Simulation summary

Within PET-OMAD-S (machine-learned potential), Sn<sub>2</sub>HfGeSi<sub>2</sub>N<sub>8</sub> (Pm) (+1.6% biaxial strain in the (001) plane, other dimensions held) is found to have an energy relative to the unstrained cell of 6.597 meV/atom and a mean in-plane stress, positive in tension of 4.689 GPa.
Within rev-vdW-DF2, WMoSeSTe<sub>2</sub> (P3m1) (+1.5% biaxial strain in the (0001) plane) is found to have an energy relative to the unstrained cell of 5.662 meV/atom and a mean in-plane stress, positive in tension of 2.766 GPa.
Within GFN1-xTB (tight binding), Ge3Si5 (Amm2) (+4.5% biaxial strain in the (001) plane) is found to have an energy relative to the unstrained cell of 31.02 meV/atom and a mean in-plane stress, positive in tension of 4.546 GPa.
Ba<sub>3</sub>ZrSn<sub>2</sub>O<sub>9</sub> (Cmmm) (-1.5% biaxial strain in the (001) plane) was studied in SevenNet-0 (machine-learned potential), where its energy relative to the unstrained cell equals 6.328 meV/atom and its mean in-plane stress, positive in tension equals -4.648 GPa.
Within rev-vdW-DF2, WMo<sub>3</sub>Te<sub>8</sub> (Imm2) (-1% biaxial strain in the (010) plane) (remark: doubtful) is found to have an energy relative to the unstrained cell of 2.523 meV/atom.
Within GGA-PBEsol, In<sub>6</sub>P<sub>5</sub>As (C222) (+3% biaxial strain in the (001) plane, other dimensions held) is found to have an energy relative to the unstrained cell of 18.75 meV/atom and a mean in-plane stress, positive in tension of 3.707 GPa.
anatase TiO<sub>2</sub> (I4<sub>1</sub>/amd) (-3% biaxial strain in the (100) plane) was studied in Buckingham (force field), where its energy relative to the unstrained cell equals 28.22 meV/atom and its mean in-plane stress, positive in tension equals -14.34 GPa.
MnZnPI (Cm) (+2.25% biaxial strain in the (010) plane) was studied in PET-OMat-S (machine-learned potential) (remark: doubtful), where its energy relative to the unstrained cell equals 3.870 meV/atom and its mean in-plane stress, positive in tension equals 1.003 GPa.
Within SevenNet-0 (machine-learned potential), rock-salt InN (Fm-3m) (-0.75% biaxial strain in the (001) plane) is found to have an energy relative to the unstrained cell of 1.040 meV/atom and a mean in-plane stress, positive in tension of -1.730 GPa.
Within LDA, CuI (P4/nmm) (+2% uniaxial strain along [110], other dimensions held) is found to have an energy relative to the unstrained cell of 1.198 meV/atom and a uniaxial stress, positive in tension of 0.811 GPa.
beta-MnO<sub>2</sub> (+2.4% biaxial strain in the (001) plane) was studied in PW91 (remark: doubtful: it includes the strain energy of another functional's geometry), where its energy relative to the unstrained cell equals -3.286 meV/atom.
Within SevenNet-0 (machine-learned potential), CdZnSSe (P3m1) (+2.4% biaxial strain in the (0001) plane) is found to have an energy relative to the unstrained cell of 7.870 meV/atom and a mean in-plane stress, positive in tension of 2.042 GPa.
OsRh<sub>3</sub>B<sub>8</sub> (Amm2) (-2.4% biaxial strain in the (001) plane, other dimensions held) was studied in SevenNet-l3i5 (machine-learned potential), where its energy relative to the unstrained cell equals 20.59 meV/atom and its mean in-plane stress, positive in tension equals -15.78 GPa.
WS<sub>2</sub> (P6<sub>3</sub>/mmc) (+2% uniaxial strain along [11-20]) was studied in GGA-PBE (remark: doubtful: it includes the strain energy of another functional's geometry), where its energy relative to the unstrained cell equals -0.450 meV/atom.
In2Ga2S3Se (P3m1) (+1.5% biaxial strain in the (0001) plane) was studied in PET-MAD-S 1.6+D3(BJ) (machine-learned potential), where its energy relative to the unstrained cell equals 3.817 meV/atom and its mean in-plane stress, positive in tension equals 1.622 GPa.
Within PET-OMat-S (machine-learned potential), V2TaNbO8 (C2/m) (+3% biaxial strain in the (100) plane) is found to have an energy relative to the unstrained cell of 17.26 meV/atom and a mean in-plane stress, positive in tension of 8.118 GPa.